WC predicts that a sheet of ordered SnSe0.75S1.25 (remark: doubtful: it includes the strain energy of another functional's geometry) has an energy of mixing from SnSe2 and SnS2 as such sheets of 5.546 meV/atom.